Computed values

With r²SCAN+rVV10 with HSE06 band edges, we obtain for the Ag2ZnSnS4(001)/Bi2Se3O10(100) interface a valence-band offset (film minus the substrate) of 3.05 eV.
With r²SCAN with HSE06 band edges, we obtain for Ba on top of ZnO(10-10) (remark: this method failed its lab check) a ΦBn of -0.06 eV and a ΦBp of 2.56 eV.